DFT results

When NbIr (space group P2₁/m) is calculated with HSEsol, the calculated energy band gap is 0.00 eV. In the lab, NbIr (phase not stated) shows a band gap of 0 eV (a metal, no gap).
When TiTa₂Mo₆ (space group P-31m) is calculated with HSE12s+SOC, the calculated energy band gap is 0.00 eV.
When CdSb₂ (space group I4₁22) ((110) in-plane biaxial strain of +1.5%) is calculated with MS2, the calculated energy band gap is 0.00 eV.
When NaBrF₂ (space group P6₃/mmc) is calculated with rMGGAC, the calculated energy band gap is 2.50 eV.
We ran DFT-HSE06 on CuAgHgSiTe₄ (space group I-4) and found that its calculated energy band gap is 0.71 eV.
We ran DD-r2SCANH+SOC on cesium peroxide (space group Cmce) (+0.75% [010] uniaxial strain) and found that its calculated energy band gap is 4.81 eV.
When Zr3Pd2Zn (space group P4mm) is calculated with PBEsol+SOC, the calculated energy band gap is 0.00 eV.
When Fr₂BaSrF₆ (space group Fm-3m) ((111) in-plane biaxial strain of -1%) is calculated with DFT (LDA), the calculated energy band gap is 5.20 eV.
When PbRuTeO6 (space group P312) is calculated with PBEsol+DMFT, the calculated energy band gap is 0.43 eV.
We ran r2SCAN+D3(BJ)-ATM on LaAuInGe₂ (space group I-4m2) (with the lattice vectors of LaAuAgGe₂) and found that its calculated energy band gap is 0.00 eV.
When Na2GeClBr3 (space group Immm) is calculated with AM05, the calculated energy band gap is 1.04 eV.
When Co₃Si (space group Fm-3m) is calculated with LAK, the calculated energy band gap is 0.00 eV. In the lab, Co3Si (phase not stated) shows a band gap of 0 eV (metallic, no gap).
When WMoSn (space group I4/mmm) (at 3 GPa) is calculated with AM05, the calculated energy band gap is 0.00 eV.
When CsRbCaH₄ (space group I4mm) (+4.5% shear deformation between [100] and [001]) is calculated with PBE0, the calculated energy band gap is 4.87 eV.
We ran DFT-HSE06 on tetragonal double perovskite strontium zinc tungstate and found that its calculated energy band gap is 4.71 eV.
We ran M08-HX on BaBiO2I (space group I4mm) (+2.25% shear strain between [100] and [001]) and found that its calculated energy band gap is 5.55 eV.
When chalcopyrite ZnSiP2 (space group I-42d) (-1% biaxial strain in the (100) plane) is calculated with PBEsol+D3(BJ), the calculated energy band gap is 1.09 eV. Experimentally, ZnSiP2 (chalcopyrite, I-42d) has a band gap of 2.13 eV (300 K, pseudodirect, undoped).
We ran DFT-HSE06 on Hg₂Mg₃S₄Se (space group R3m) and found that its calculated energy band gap is 1.08 eV.
We ran DFT-HSE06 on CoRh₇ (space group Fm-3m) (remark: not the ground state) and found that its calculated energy band gap is 0.00 eV.
When Ca₂AuAs (space group Fm-3m) is calculated with revM11, the calculated energy band gap is 3.79 eV.
We ran WC on InAl₂P₃ (space group I-4m2) (+2% [001] uniaxial strain) and found that its calculated energy band gap is 1.38 eV.
We ran TASK on LiBiOSe (space group P4/nmm) and found that its calculated energy band gap is 2.30 eV.
We ran LDA (VWN) on Sc₂CuAl (space group Amm2) and found that its calculated energy band gap is 0.00 eV.
We ran DFT (LDA) on Hf₄FeNi (space group P4/mmm) (with the lattice vectors of Ti₄FeNi) and found that its calculated energy band gap is 0.00 eV.
When HfOsP (space group P-62m) is calculated with DFT-r2SCAN, the calculated energy band gap is 0.00 eV. Experimentally, it has a band gap of 0 eV (Fe2P type, a metal, no gap).
We ran DFT-r2SCAN on La₂GaTe (space group R-3m) and found that its calculated energy band gap is 0.00 eV.
We ran DD-r2SCANH on wurtzite cadmium selenide (space group P6₃mc) (-1.5% [11-20] uniaxial strain) and found that its calculated energy band gap is 1.62 eV. In experiments on unstrained CdSe (α, P63mc), the band gap is 1.74 eV (298 K).
When CsRbLiRhBr₆ (space group P3m1) is calculated with MN15-L, the calculated energy band gap is 2.03 eV.
When cobalt monoboride (space group Cmcm) is calculated with LDA (VWN), the calculated energy band gap is 0.00 eV. In the lab, CoB (Pnma) shows a band gap of 0 eV (a metal, no gap).
We ran DFT-HSE06 on CdCo2P2 (space group I4/mmm) (+1.5% biaxial strain in the (100) plane, other dimensions held) and found that its calculated energy band gap is 0.00 eV.
When NiAs-type PtSn (space group P63/mmc) is calculated with DFT-HSE06, the calculated energy band gap is 0.00 eV. Measurements on PtSn (P63/mmc) find a band gap of 0 eV (B8_1, a metal, no gap).
We ran GW (G0W0@HSE06) on Sr2Hf3O8 (space group C2/m) (at 4.5 GPa) and found that its calculated energy band gap is 6.76 eV.